We ran r2SCAN on CdBeO₂ (space group Pna2₁) (at 300 K) and found that its ω at 50% κph accumulation is 57 1/cm and its ω at 90% κph accumulation is 304 1/cm.
When electrons in Bi₃SbTe₆ (space group P2₁/m) is calculated with r²SCAN + spin-orbit coupling (remark: The undoped crystal's own electrons and holes change the coefficient by 10 μV/K or more up to 10¹⁹ per cm³ at 600 K and up to 10²⁰ at 900 K, and the second set's often at heavier doping and lower temperature too. Those values hang on the gap, and on giving electrons and holes the same relaxation time. r2SCAN usually makes a gap too narrow. HSE06 gives these bands a gap of 0.48 eV), the largest ratio of power factor to scattering time at 300 K is 8.6 ×10¹⁰ W/(m K² s), the largest ratio of power factor to scattering time at 600 K is 12 ×10¹⁰ W/(m K² s) and the largest ratio of power factor to scattering time at 900 K is 14 ×10¹⁰ W/(m K² s).